MoNbTe$_4$, two-dimensional crystal, on the lattice of MoReTe4; DFT (PBEsol); electronic DOS in a window of about ±0.2 eV centered on the Fermi energy 0.783 states/eV per atom
ordered GeSe$_{0.25}$S$_{0.75}$ (space group #8); DFT (PBE); total-energy difference E − E(ordered R3m) -1.109 meV atom⁻¹